r2SCAN+rVV10 run on orthorhombic NbNBr [Pmmn, orthorhombic] finished: density = 5.36 g/cm³, energy above competing phases = 26 meV/atom, cohesive energy = 5.53 eV/atom, states at Fermi level = 0.24 per eV per atom
r²SCAN run on triclinic NiSc4Sb4 [P-1, triclinic] finished: density = 5.71 g/cm³, energy above competing phases = 50 meV/atom, cohesive energy = 4.46 eV/atom, states at Fermi level = 0.20 per eV per atom
r2SCAN+rVV10 run on rhombohedral RhTe6Cl3 [R-3c, rhombohedral] finished: density = 5.78 g/cm³, energy above competing phases = 40 meV/atom, cohesive energy = 2.93 eV/atom
r²SCAN run on orthorhombic AlCaRbF6 [Imma, orthorhombic] finished: density = 3.29 g/cm³, energy above competing phases = 17 meV/atom, cohesive energy = 5.13 eV/atom
r²SCAN run on RhIrIn2 [Fm-3m] finished: net magnetic moment = 0.00 μB/atom
HSEsol run on cubic Zn3CdS4 [P-43m, cubic] finished: formation energy = -0.91 eV/atom
GGA-PBE run on BaSiOS2 [P212121] finished: formation energy = -1.99 eV/atom
r2SCAN+rVV10 run on rhombohedral V2RuCl6 [R-3, rhombohedral] finished: density = 3.72 g/cm³, energy above competing phases = 124 meV/atom, cohesive energy = 4.09 eV/atom
GGA-PBE run on Y5Co4C8Cl2 [Amm2] finished: density = 4.79 g/cm³, energy above competing phases = 13 meV/atom, cohesive energy = 6.26 eV/atom, states at Fermi level = 0.41 per eV per atom
vdW-DF-cx run on triclinic NbNS4 [P-1, triclinic] finished: net magnetic moment = 0.00 μB/atom
HSE run on trigonal HfSr2BaB2O8 [P-3m1, trigonal] finished: formation energy = -2.99 eV/atom
HSE run on monoclinic YLa4S4Cl [C2/m, monoclinic] finished: calculated band gap = 0.00 eV
r²SCAN run on monoclinic Be2MgLiH7 [C2, monoclinic] finished: volume = 8.5 Å³/atom
r²SCAN run on tetragonal AlZr4Si [P4/mcc, tetragonal] finished: volume = 20.2 Å³/atom
r2SCAN+U run on monoclinic TiCrF5 [C2/c, monoclinic] finished: spin polarisation of a current along its best direction = 0.0 %, largest altermagnetic splitting = 0.00 eV, mean altermagnetic splitting = 0.000 eV, lead of the best altermagnetic order over the best other = -3.6 meV per magnetic atom
r2SCAN+rVV10 run on rhombohedral Bi2AuLi5 [R-3m, rhombohedral] finished: volume = 21.4 Å³/atom
r²SCAN run on rhombohedral Cu4RbAs2 [R-3m, rhombohedral], non-spin-polarized finished: shear modulus = 21 GPa, Young's modulus = 56 GPa
r²SCAN run on hexagonal Ga2Eu [P6/mmm, hexagonal] finished: formation energy = -0.64 eV/atom
r2SCAN+U run on delafossite cuprous ferrite [R-3m, rhombohedral] finished: bulk modulus = 161 GPa; vs experiment: bulk modulus 156 GPa (delafossite, powder, 3rd-order Birch-Murnaghan fit, high-pressure XRD)
r2SCAN+rVV10 run on Bi4MnSe7 [C2/m] finished: volume = 27.4 Å³/atom
GGA-PBE run on orthorhombic MoTiBC [Cmcm, orthorhombic] finished: formation energy = -0.70 eV/atom
r²SCAN run on Ca3Ni2Pb12 [I4/mmm] finished: volume = 27.6 Å³/atom
optB86b-vdW run on rhombohedral bismuth orthoborate [R-3c, rhombohedral] finished: net magnetic moment = 0.00 μB/atom
r²SCAN run on Ce2FeReN6 [P21/c] finished: largest atomic moment = 2.05 μB, magnetisation = 0.23 T, size of the spin polarisation at Fermi level = 23 %, lead of parallel spins over the best other order = 8 meV per magnetic atom